compound & space group & method & maximum e33 over all directions [C/m2] & maximum longitudinal piezoelectric coefficient d33* [pC/N] & maximum shear piezoelectric coefficient d [pC/N] & hydrostatic d coefficient magnitude [pC/N] & largest longitudinal open-circuit electric field per unit uniaxial stress [mV m/N] & largest squared thickness coupling factor [%] \\
\hline
orthorhombic WMg3N4 & Pmn21 & DFT (r2SCAN) & 1.32 & 14.3 & 15.9 & 3.4 & 127 & 10.9 \\
tetragonal In2MgGeN4 & I-42m & DFT (r2SCAN) & 0.71 & 3.5 & 7.4 & 0.0 & 35.3 & 1.8 \\